DFT results

Q: What does LAK on r2SCAN geometries give for an O atom (bonded to 1 In and 4 Zn; 3.04 Å from the defect) at an O vacancy (charge +2; the missing O was bonded to 1 In and 3 Zn; nearest metals Zn at 2.0 Å, Zn at 2.3 Å, In at 2.6 Å, Zn at 2.7 Å and Zn at 3.3 Å) in amorphous In-Zn oxide (In:Zn = 1:3) (remark: such values missed their lab check; a learned potential made the glass)?
A: The ¹⁷O quadrupole coupling constant (C_Q) is 1.07 MHz.

Task: estimate the r2SCAN+rVV10 result for a free-standing (001) film of 8 cation layers cut from polar orthorhombic (Pca21) HfO2 (polar axis c, in-plane lattice relaxed, with areas as cut, bare, faces named by its polarization as cut) (remark: not checked against measurements; the film left that phase as it relaxed, and what it became depends on the search).
Answer: mean Bader charge of the cations in cation layer 7 from the face the polarization points toward 2.65 e and mean Bader charge of the cations in cation layer 8 from the face the polarization points toward 2.59 e

Q: What does B3LYP-D4/C-PCM give for the second activated complex formed as HF breaks the Si–N bond of Si(NH2)2F–NHSiH3 (a cluster mimicking silicon nitride) in aqueous medium (3 further explicit waters, etchant at 1 mol/L, associative path; at this point: Si-O forms)?
A: The interatomic distance r(Si-N) for the bond to the departing group is 1.763 Å, the magnitude of the imaginary wavenumber is 79 1/cm, the silicon–oxygen separation along the forming bond is 2.305 Å and the bond angle between the attacking and departing groups is 169 °.

Task: estimate the optB88-vdW//rev-vdW-DF2 result for surface-bound CH3C(C)O on aluminum-terminated RuAl(100) (remark: the same calculation in rev-vdW-DF2 missed its lab check).
Answer: formation energy w.r.t. CH4(g) + H2O(g) + H2(g) 2.21 eV

Q: What does r2SCAN give for Y on Al's site next to interstitial H in alpha-Al2O3 (space group R-3c) (charge +1, C1 symmetry, atom: the defect's H, with 1 O as neighbours)?
A: The largest wavenumber from the one-atom partial Hessian (rest of the lattice frozen) is 3163 1/cm, the second-highest vibrational wavenumber from the single-atom partial Hessian (all other atoms frozen) is 1214 1/cm and the ν̃_E (softest axis, all other atoms fixed) is 779 1/cm.

Q: What does r2SCAN-D4//ωB97X-D3(BJ) give for the gas-phase dissociative ionization e⁻ + MoCl5(NHMe) → MoCl5⁺ + NHMe + 2 e⁻ (remark: not checked against measurements)?
A: The 0 K thermochemical limit for the reaction is 10.48 eV.

Task: estimate the r2SCAN+rVV10 result for the reaction Mo(NtBu)2(NMe2)2 → Mo(NtBu)2(NMe2)* + NMe2* (Mo(NtBu)2(NMe2)2 = bis(tert-butylimido)bis(dimethylamido)molybdenum) at a full inhibitor layer of acetic acid (bound by AcOH → C2H3O2* + ½ H2; 5.6 per nm²) on pristine (100) surface of TiN (lateral cell area: 1.78 nm²) (remark: not checked against measurements; a higher saddle may lie on the way; a surface atom is drawn up, over an unknown barrier; from a constrained structure, not a true saddle; the inhibitors move aside, over an unknown barrier).
Answer: saddle-point energy relative to the isolated reactants 2.94 eV and ΔETS = ETS(with inhibitor) − ETS(without inhibitor), best site on each surface 5.96 eV

Task: estimate the PBEsol result for Ge-substituted Pca2₁ Hf0.5Zr0.5O2, 6.25% of cation sites (unstressed, one Hf15Zr15Ge2O64 SQS, uniform polarization inversion, SA-type oxygen displacement across the cation planes, Pbcm structure on the path) (remark: not checked against measurements).
Answer: energy barrier for polarization reversal 157.6 meV per formula unit, energy of the switched state relative to the initial state, with the dopant sites unchanged 0.5 meV per formula unit and Ps = ΔP/2 along the c axis 76.0 μC/cm2